Formula & Symmetry & Case & Method & Remark & Result \\
\hline
orthorhombic perovskite sodium magnesium fluoride & - & (100) surface, 11.0-Å-thick slab & DFT-r2SCAN & - & electron affinity (EA) 1.72 eV \\
rock salt titanium carbide & - & (001) surface, 10.7-Å-thick slab & DFT-PBEsol & - & density of states within about 0.2 eV of the Fermi energy 0.163 states/eV per atom \\
Ge$_{2}$SiN$_{4}$ & I$\bar{4}$2d, #122 & neutral Ge vacancy defect (Vac$_{\mathrm{Ge}}$), relative to the pure elements, supercell of 28 atoms & DFT-PBE & doubtful: it includes the strain energy of another functional's geometry & E$_{f}$ 7.68 eV \\
Hf2ZrS2Se4 & P3m1 & - & DFT-HSE06 & - & calculated widest DOS gap near the Fermi level E$_{F}$ 0.869 eV; calculated energy gap between occupied and unoccupied states 0.869 eV \\
MgZnCl$_{4}$ & - & substitutional Cu on the Zn site (Cu$_{\mathrm{Zn}}$) in a sheet, 16.7% Cu-doped & AM05 & - & IP 7.05 eV \\
SiO2 & - & (0001) film, about 13 Å thick, with Se for the outermost O & DFT-PBEsol & - & mean nearest-neighbor separation 1.662 angstrom; vertical distance between the top and bottom atoms 13.65 angstrom; nearest-neighbour separation between a substitutional atom and the host film 2.072 angstrom \\
Ga$_{2}$Te$_{2}$ClI & P2/m, #10 & atomically thin sheet, 4 monolayers & PBE+D3(BJ) & - & calculated bandgap 1.50 eV \\
palladium & - & (001) surface, 15.5-Å-thick slab & BLYP & - & density of states within about 0.2 eV of the Fermi energy 2.119 states/eV per atom \\
zirconium nitride chloride & R$\bar{3}$m, #166 & atomically thin sheet, 2 monolayers & PBE+D3(BJ) & - & electron affinity (EA) 4.75 eV \\
rock salt calcium selenide & Fm$\bar{3}$m, #225 & (110) surface, 12.5-Å-thick slab & rVV10 & doubtful: it includes the strain energy of another functional's geometry & surface formation energy 0.98 J/m^2 \\
GeSb2Se2Te2 & R-3m & (11-20) surface, 8.5 Å film & DFT-PBEsol & - & density of states within about 0.2 eV of the Fermi energy 0.319 states/eV per atom \\
ilmenite-type zinc metastannate & R$\bar{3}$, #148 & - & PBE+D3(BJ) & doubtful: it includes the strain energy of another functional's geometry & ΔE$_{f}$ -1.44 eV/atom \\
gadolinium antimonide & Fm$\bar{3}$m, #225 & - & DFT-PBEsol & - & density of states within about 0.4 eV of the Fermi energy 0.333 states/eV per atom; spin polarization near the Fermi level -41.58 %; max. atomic spin moment m$_{s}$ 6.952 μB \\
Ga$_{2}$AlInO$_{6}$ & R3, #146 & - & DFT-PBEsol & - & electron effective mass 0.25 m_e \\
Nb2CP & P63/mmc & (11-20) surface, 6.5 Å film & rev-vdW-DF2 & doubtful: it includes the strain energy of another functional's geometry & surface formation energy 2.79 J/m^2 \\
FeCo$_{4}$ & I4/mmm, #139 & - & EAM (force field) & - & second-order elastic constant C$_{44}$ 100.2 GPa; Poisson's ratio (Hill) 0.354; longitudinal sound speed in the polycrystalline material 5.205 km/s; polycrystalline transverse sound velocity 2.471 km/s; Debye temperature from elastic wave velocities 369.6 K \\